Simulation summary

* C-type scandium oxide, ruthenium at an interstitial site (Ru_i): r²SCAN Q_Bader(Ru), q = +3 1.33 e, Q_Bader(Ru), q = +2 0.96 e, Q_Bader(Ru), q = +1 0.60 e, Q_Bader(Ru), q = 0 0.23 e